DFT results

[DFT (PBE)] tetragonal RbCuInN2 [#115]: average volume per atom = 20.4 Å³/atom
[DFT (PBE)] tetragonal LuPd2 [#139]: mass density = 11.52 g/cc, average nearest-neighbour interatomic distance = 2.902 Å, a = 3.512 Å, c = 9.064 Å, ⟨dNN⟩ (Pd site, 10-fold coordination) = 2.931 Å
[DFT (PBEsol)] pyrite-type CdSe2: a = 6.612 Å, mass density = 6.211 g/cc, average nearest-neighbour interatomic distance = 2.517 Å; vs experiment: a = 6.615 Å (pyrite type, high-pressure phase)
[DFT (PBEsol)] hexagonal Al3C2Si [#194]: mass density = 3.139 g/cc, average nearest-neighbour interatomic distance = 2.164 Å, a = 3.006 Å, c = 17.99 Å, avg. 1NN shell distance (Al site) = 2.076 Å